NiSi<sub>2</sub>Sm<sub>3</sub> [Pnma, no. 62] by r2SCAN -> C<sub>11</sub> 136 GPa, C<sub>12</sub> 51.3 GPa, C<sub>13</sub> 49.4 GPa, C<sub>22</sub> 137 GPa, C<sub>23</sub> 58.5 GPa, C<sub>33</sub> 96.7 GPa
F<sub>6</sub>FeGe [P-1, no. 2] by r2SCAN+U -> avg. Bader charge (Fe) 1.66 e, avg. Bader charge (Ge) 2.82 e, avg. Bader charge (F) -0.75 e
AgCaF<sub>3</sub> [Cmmm, no. 65] by r2SCAN -> E<sub>hull</sub> 121 meV per atom, cohesive energy per atom 4.41 eV/atom, crystal density 4.18 g cm⁻³
CrMoNpO<sub>6</sub> [P-31c, no. 163] by r2SCAN+U -> magnitude of the Cr spin magnetic moment with spin-orbit coupling 2.39 Bohr magnetons, magnitude of the Np spin magnetic moment with spin-orbit coupling 1.29 Bohr magnetons, magnitude of the Mo spin magnetic moment with spin-orbit coupling 1.73 Bohr magnetons, net μ<sub>spin</sub> (SOC) 6.92 μB per formula unit